Computed values

Crystal; Symmetry; System; Theory; Remark; Result
a-InGaZnO4; -; "O atom (bonded to 3 In and 1 Ga; 3.79 Å from the defect) at interstitial H (charge -1; as a hydroxyl; nearest metals Ga at 2.3 Å, In at 2.8 Å, In at 2.9 Å, In at 3.2 Å and In at 3.3 Å)"; HSE06 on r2SCAN geometries; "such values missed their lab check; a learned potential made the glass; it may ionize in a larger cell; metals trap two of the electrons, and in HSE06 such forms are almost never as stable as charge +1"; quadrupole coupling C_Q of ¹⁷O 1.78 MHz
gas-phase dissociation GaMe(OiPr)⁻ → GaMe + OiPr⁻; -; -; ωB97M-V//ωB97X-D3(BJ); not checked against measurements; dissociation energy at 0 K 2.08 eV
first intermediate in the aqueous cleavage of the Si-Si bond of SiH2(OH)-Si(SiH3)2GeH3 (a cluster model of SiGe) by HF; -; "3 further explicit waters, etchant at 1 mol/L, associative path; at this point: adduct"; B3LYP-D4/C-PCM; -; "Si-Si distance (bond to the leaving group) 2.365 Å; Si-F distance (new bond) 1.814 Å; angle between the new bond and the bond to the leaving group 90 degrees"
amorphous MoO3 with 4.1 × 10¹⁴ OH/cm² (model of Mo native oxide); -; "reaction [C4H9O3P]H* + MoO2Cl2 → [C4H9O3P]MoO2Cl* + HCl at a full inhibitor layer of butylphosphonic acid (bound by BuPO3H2 + OH* → PC4H10O3* + H2O; 3.4 per nm²), 1.46 nm² cell, gas at 10 Pa"; transition-state theory on r2SCAN+rVV10; "not checked against measurements; from a constrained structure, not a true saddle; one patch of a glass that a learned potential made; with estimated vibrations"; "Arrhenius activation energy of the reaction from the adsorbed state (400 °C) 0.55 eV; log10 of the prefactor of the reaction from the adsorbed state in s⁻¹ (400 °C) 13.2; log10 of the rate constant of the reaction from the adsorbed state in s⁻¹ (400 °C) 9.1; log10 of the reaction probability per collision (400 °C) -4.0"
copper; Fm-3m; in tension along [111], other stresses relaxed; r²SCAN; past the first instability in r2SCAN; "transverse strain (along [1-10], at 12.5% tensile strain) -2.1 %; transverse strain (along [1-10], at 15% tensile strain) -2.4 %; transverse strain (along [1-10], at 17.5% tensile strain) -2.6 %; transverse strain (along [1-10], at 18.1% tensile strain) -2.7 %; transverse strain (along [1-10], at 18.8% tensile strain) -2.7 %; transverse strain (along [1-10], at 20% tensile strain) -2.8 %"
silanol-terminated SiO2(101) in the α-cristobalite structure, αOH = 4.9 OH/nm² (single silanols only); -; "reaction O-Si(SiCl3)Cl2* + H2O → O-Si(SiCl3)Cl(OH)* + HCl (co-reactant's ligand exchange; following O-H* + Si2Cl6 → O-Si(SiCl3)Cl2* + HCl; the grafted Si is bonded to one O of the surface; SiCl3 = trichlorosilyl), 1.63 nm² cell"; transition-state theory on rev-vdW-DF2//r2SCAN+rVV10; r2SCAN+rVV10 missed its lab check on barriers; "log10 of the rate of crossing the barrier in s⁻¹ (from the gas at 1 Torr, per free site, 100 °C) 1.5; log10 of the rate of crossing the barrier in s⁻¹ (from the gas at 1 Torr, per free site, 200 °C) 1.6; log10 of the rate of crossing the barrier in s⁻¹ (from the gas at 1 Torr, per free site, 300 °C) 1.7; log10 of the rate of crossing the barrier in s⁻¹ (from the gas at 1 Torr, per free site, 400 °C) 1.8; log10 of the rate constant of crossing the barrier in s⁻¹ (from the adsorbed state, 100 °C) 4.9; log10 of the rate constant of crossing the barrier in s⁻¹ (from the adsorbed state, 200 °C) 6.5"
In-Ga-Zn oxide (amorphous, 1:3:2 metal atomic ratio); -; "O atom (bonded to 2 Ga and 2 Zn; 2.94 Å from the defect) at an O vacancy (charge 0; the missing O was bonded to 1 In, 1 Ga and 1 Zn; nearest metals Zn at 1.5 Å, Ga at 1.6 Å, In at 2.5 Å, Ga at 3.1 Å and Ga at 3.1 Å)"; r²SCAN; "such values missed their lab check; a learned potential made the glass"; "quadrupole coupling C_Q of ¹⁷O -2.70 MHz; field-gradient asymmetry η 0.30"
a (110) superlattice of perovskite SrTiO3 and BaTiO3; -; 3 and 1 cation planes in turn, stress-free, space group Pm, pseudocubic axes a ≤ b; r2SCAN+rVV10; "not checked against measurements; functionals disagree on how polar it is; omits the quantum motion that keeps real SrTiO3 non-polar"; "mean polar displacement of Ti along a 0.066 Å; mean polar displacement of Ti along b 0.066 Å; mean polar displacement of Ti along c 0.037 Å"
Zn grown pseudomorphically on Ta(100); -; 3 monolayers; r2SCAN+rVV10; -; "work function 3.69 eV; shortest distance from the first layer to substrate Ta 2.75 Å; Bader charge per atom of the first layer -0.33 e; magnitude of the top layer's Hirshfeld spin moment per atom 0.00 μB"
ferroelectric orthorhombic hafnia; -; substitutional tantalum impurity at the hafnium site, in its lowest form at each charge; HSE; "the supercell may bias an open shell's anisotropy; not checked against measurements"; "transition level above the valence band top at a hydrostatic volume change of -1.5% (0/-1) 5.229 eV; transition level above the valence band top at a hydrostatic volume change of +1.5% (0/-1) 5.096 eV; transition level above the valence band top at -2% biaxial strain in the (001) plane (0/-1) 5.254 eV; transition level above the valence band top at +2% biaxial strain in the (001) plane (0/-1) 5.090 eV; transition level above the valence band top at -1% strain under uniaxial stress along [100] (0/-1) 5.156 eV; transition level above the valence band top at +1% strain under uniaxial stress along [100] (0/-1) 5.176 eV"
the gas-phase reaction AlEt3 + H2O → AlEt2(OH) + C2H6; -; -; PBE0-D3(BJ); -; "magnitude of the transition state's imaginary frequency 1151 cm-1; O-H distance in the transition state (breaking bond) 1.168 Å; Al-C distance in the transition state (breaking bond) 2.137 Å; C-H distance in the transition state (forming bond) 1.511 Å; Al-O distance in the transition state (forming bond) 1.908 Å"
w-aluminum nitride; -; interstitial hydrogen atom paired with a native nitrogen interstitial, charge +1, spin 1/2, about C1 symmetry, nucleus: Al with 4 N at 1.85 to 1.87 Å, 1.85 Å from the atom with the most spin; PBEsol on HSE06 geometries; the isotropic part lacks core polarization; "isotropic ²⁷Al hyperfine coupling a -18.5 MHz; axial ²⁷Al hyperfine coupling b (A∥ = a + 2b) 0.58 MHz"